When the removal of one surface atom as GeBr2(g) on (2×1)-reconstructed Ge(100) with one H on every dimer atom after H→Br exchange of 3.1 per nm² (1.28 nm² cell) is calculated with HSE06//r²SCAN+rVV10 (remark: not checked against measurements; an upper bound), the removal energy at the easiest site found, with any ligands taken from the surface is 3.71 eV.

We ran rev-vdW-DF2 on CC(O)CHC(CF2)O on Al/Cu-terminated η2-CuAl(001) (axis setting b < c < a) and found that its minimum adsorbate–surface C–Al distance is 1.93 Å, its minimum adsorbate–surface C–Cu distance is 2.02 Å, its minimum adsorbate–surface O–Al distance is 1.84 Å, its max. C-C bond length (adsorbate) is 1.49 Å, its longest C-O bond length in the adsorbate is 1.34 Å and its longest C-F bond length in the adsorbate is 1.39 Å.